First-principles data

| Compound | System | Method | Remark | Result |
|---|---|---|---|---|
| O on C's site with added H near the interface of nitrided SiO2 on the polar faces of 4H-SiC | 3.3 Å into the 4H-SiC from interface 1 (4H-SiC Si face (0001), SiO2 nitrided) | HISS | one site in one model; the same calculation in HSE06 missed its lab check | thermodynamic transition level ε(+3/+1) relative to the 4H-SiC valence band maximum 0.42 eV; thermodynamic transition level ε(+1/0) relative to the 4H-SiC valence band maximum 3.33 eV; thermodynamic transition level ε(0/-1) relative to the 4H-SiC valence band maximum 3.52 eV |
| adsorbate-free W(100) | one impact of a neutral 25 eV He atom, normal incidence, impact parameter 0.81 Å to a topmost W and 1.67 Å to a second W 1.5 Å below the top, T = 0 K | r2SCAN+rVV10 on r2SCAN geometries | not checked against measurements; one trajectory, not a mean; too near zero to tell its sign | E(relaxed slab) + E(departed species at rest) − E(initial slab) − E(free projectile) -0.11 eV |